Computed values

| Formula | Space group | Case | Method | Result |
|---|---|---|---|---|
| KCu4P3 | R-3m | - | MACE-MPA-0 (machine-learned potential) | lowest zone-centre optic mode frequency (negative when imaginary) 67.68 cm^-1 |
| O1-nickel(IV) oxide | P-3m1 | [1-100] axis strained uniaxially by +0.75% | rev-vdW-DF2 | lowest zone-centre optic mode frequency (negative when imaginary) 484.1 cm^-1; average κL at 300 K 194.0 W/m-K; phonon thermal conductivity κph in the plane normal to c at 300 K 289.4 W/m-K; lattice thermal conductivity parallel to c (300 K) 3.135 W/m-K; Tr(κL)/3 at 300 K with zero isotopic mass variance 227.3 W/m-K |
| Y6P3TeS2 | C2/m | +3.38% shear deformation between [100] and [010] | GGA-PBEsol | lowest zone-centre optic mode frequency (negative when imaginary) 93.41 cm^-1 |
| Re3Si4 | I4/mmm | on the lattice of Mn3Si4 | PET-OMat-S (machine-learned potential) | lowest zone-centre optic mode frequency (negative when imaginary) 101.2 cm^-1 |
| CaCdSe2 | R-3m | - | r²SCAN | lowest zone-centre optic mode frequency (negative when imaginary) 84.46 cm^-1; average κL at 300 K 1.717 W/m-K; phonon thermal conductivity κph in the plane normal to c at 300 K 1.670 W/m-K; lattice thermal conductivity parallel to c (300 K) 1.810 W/m-K; Tr(κL)/3 at 300 K with zero isotopic mass variance 1.732 W/m-K |
| Al2GeO5 | Cmcm | - | PET-MAD-S 1.6+D3(BJ) (machine-learned potential) | lowest zone-centre optic mode frequency (negative when imaginary) 161.8 cm^-1; average κL at 300 K 9.877 W/m-K; Tr(κL)/3 at 300 K with zero isotopic mass variance 9.942 W/m-K |
| iron diboride (FeB2) | Pnma | - | GGA-PBEsol | lowest zone-centre optic mode frequency (negative when imaginary) 251.4 cm^-1; average κL at 300 K 53.43 W/m-K; Tr(κL)/3 at 300 K with zero isotopic mass variance 55.82 W/m-K |
| Cd2AsI | I-42d | at 1 GPa | HSE | lowest zone-centre optic mode frequency (negative when imaginary) 27.41 cm^-1 |